Calculations on Sr₂PdZn₃Ga₄(112) surface (P-4m2) (ZnGa-terminated, with Sr₂PdZnGa₂ beneath) with r2SCAN yield a specific surface energy of 0.83 J/m².
Calculations on Ba₂SiTe₂S₂(001) surface (P2₁/m) (Ba-terminated, with Te beneath, from the bulk band edges) with r2SCAN+rVV10 yield an ionisation energy of 3.82 eV.
With r2SCAN+rVV10 with HSE06 band edges, we obtain for a missing Ga atom (VGa) in CsGaSe₃ (P2₁/c) (remark: further charges may be stable) a trap level Et − Ev (+1/0) of 0.82 eV, a trap depth Ec − Et (+1/0) of 1.91 eV, a trap level Et − Ev (0/−1) of 0.85 eV and a trap depth Ec − Et (0/−1) of 1.88 eV.
With r2SCAN+rVV10 with HSE06 band edges, we obtain for H at an interstitial site (Hᵢ) in alpha-GeSe (Pnma) (at the chemical potential limit most favorable to the defect) an E_form (EF at midgap) of 1.38 eV.
With r2SCAN with HSE06 band edges, we obtain for a substitutional Sb impurity at the Sn site (SbSn) in K₂Sn(NH₂)₆ (R-3) (μi fixed by the host's decomposition phases) a formation energy at the VBM for charge state +1 of -0.80 eV and a formation energy at the VBM for charge state -1 of 5.62 eV.
With r2SCAN with HSE06 band edges, we obtain for a Mg antisite on the W site (MgW) in tetragonal Sr₂MgWO₆ (remark: further charges may be stable) a trap level Et − Ev (−1/−2) of 1.72 eV, a trap depth Ec − Et (−1/−2) of 2.74 eV, a trap level Et − Ev (−3/−4) of 2.26 eV and a trap depth Ec − Et (−3/−4) of 2.20 eV.
With r2SCAN, we obtain for a self-trapped hole in SrMg2N2 (P-3m1) (remark: no self-trapped carrier was found) a trapping energy of 0.00 eV.
Calculations on the complex formed by a substitutional Mg impurity at the Ti site and a substitutional Nb impurity at the Ti site (MgTi–NbTi) in anatase TiO₂ with r2SCAN (remark: the host may rearrange around Mg_Ti–Nb_Ti(+2); the host may rearrange around Mg_Ti(+1)) yield a binding energy Eb (> 0 is attractive) for Mg_Ti[+1] + Nb_Ti[+1] → (Mg_Ti-Nb_Ti)[+2] of 0.00 eV.
With r2SCAN with HSE06 band edges, we obtain for Al on Zn's site in Zn2SnSiAs4 (I-4) (site 2a at 0 0 0) a trap level Et − Ev (+1/0) of 1.36 eV and a trap depth Ec − Et (+1/0) of 0.01 eV.
Calculations on HoZrSb(103) surface (I4/mmm) (terminated by half a layer of Zr, with Sb beneath) with r2SCAN+rVV10 yield a workfunction of 3.82 eV.
Calculations on a random solid solution of Cd₀.₂₃₃Sr₀.₇₆₇CN₂ (R-3m) with HSE06 yield a calculated VBM–CBM gap of 4.17 eV.
Calculations on the As self-interstitial (Asᵢ) in Zn₃(AsO₄)₂ (P2₁/c) (at the chemical potential limit most favorable to the defect) with r2SCAN with HSE06 band edges yield a formation energy at the VBM for charge state +3 of -4.90 eV, a formation energy at the VBM for charge state +1 of 1.22 eV and a formation energy at the VBM for charge state 0 of 5.55 eV.
Calculations on H at an interstitial site (Hᵢ) in BaLaAgSe₂S (Cmcm) with r2SCAN+rVV10 with HSE06 band edges yield a ZPL for capture of a valence-band hole (initial charge state -1) of 1.27 eV, a Franck–Condon shift for hole capture at charge -1 of 0.56 eV, an avg. phonon energy (h⁺ capture at q = -1) of 43 meV, a lower bound on the Huang–Rhys factor S for hole capture in charge state -1 of 12.8, a classical hole capture barrier from the configuration coordinate diagram (initial charge -1) of 0.23 eV and a peak emission energy Eem for hole capture at charge -1 (if radiative) of 0.71 eV.
With r2SCAN+rVV10 with HSE06 band edges, we obtain for interstitial H in LaYTe3 (Cmcm) (in the growth that favours it most) an E_form (EF at midgap) of 1.51 eV.
With r2SCAN+rVV10 with HSE06 band edges, we obtain for a Cu antisite on the Zn site (CuZn) in kesterite AgCuZnSnSe₄ (at the chemical potential limit most favorable to the defect) an E_form (EF at midgap) of 0.26 eV.
Calculations on a Sc antisite on the Sr site (ScSr) in SrSc₂S₄ (Pnma) with r2SCAN with HSE06 band edges (remark: further charges may be stable) yield a no. of unpaired e⁻ (charge +1) of 0.00 and a no. of unpaired e⁻ (charge 0) of 1.
With r2SCAN+rVV10 with HSE06 band edges, we obtain for a substitutional Mo impurity at the Hf site (MoHf) in 1T-HfS₂ (remark: further charges may be stable) a ZPL for capture of a valence-band hole (initial charge state -1) of 1.29 eV, a Franck–Condon shift for hole capture at charge -1 of 0.30 eV, an avg. phonon energy (h⁺ capture at q = -1) of 32 meV, a lower bound on the Huang–Rhys factor S for hole capture in charge state -1 of 9.5, a classical hole capture barrier from the configuration coordinate diagram (initial charge -1) of 0.80 eV and a peak emission energy Eem for hole capture at charge -1 (if radiative) of 0.99 eV.
Calculations on a missing Se atom (VSe) in ordered CuAlTe₁.₅Se₀.₅ (C2) with DD-RSH-CAM yield a trap level Et − Ev (+2/0) of 0.32 eV, a trap depth Ec − Et (+2/0) of 2.16 eV, a trap level Et − Ev (0/−1) of 1.39 eV, a trap depth Ec − Et (0/−1) of 1.10 eV, a trap level Et − Ev (−1/−2) of 1.79 eV and a trap depth Ec − Et (−1/−2) of 0.70 eV.
With r2SCAN with HSE06 band edges, we obtain for a substitutional Sb impurity at the Ge site (SbGe) in gamma-Ge₃N₄ (16d site (0.5, 0.5, 0.5)) a trap level Et − Ev (+1/0) of 3.41 eV and a trap depth Ec − Et (+1/0) of 0.03 eV.
Calculations on Sbᵢ diffusion in GeO₂ (P4₂/mnm) (rutile, charge state +3) with HSE06 yield a 3D migration barrier of 2.73 eV.
With r2SCAN+rVV10 with HSE06 band edges, we obtain for the S self-interstitial (Sᵢ) in orpiment (As₂S₃) a trap level Et − Ev (+2/0) of 0.56 eV, a trap depth Ec − Et (+2/0) of 2.16 eV, a trap level Et − Ev (0/−2) of 2.04 eV and a trap depth Ec − Et (0/−2) of 0.68 eV.
With HSE06, we obtain for BiCuMgS₃(10-1) surface (P2₁/m) (Bi-terminated, with S beneath, from the bulk band edges) an ionisation energy of 4.20 eV.
With r2SCAN with HSE06 band edges, we obtain for a substitutional Co impurity at the Cd site (CoCd) in CdCN₂ (R-3m) a trap level Et − Ev (+1/0) of 0.89 eV, a trap depth Ec − Et (+1/0) of 2.74 eV, a trap level Et − Ev (0/−1) of 2.88 eV and a trap depth Ec − Et (0/−1) of 0.75 eV.
With r2SCAN with HSE06 band edges, we obtain for a substitutional Co impurity at the Li site (CoLi) in Li₅TaO₅ (C2/m) (site multiplicity 4, Wyckoff letter i, coordinates 0.29, 0, 0.15) an emission FWHM at 300 K for electron capture in charge state +2 of 0.76 eV.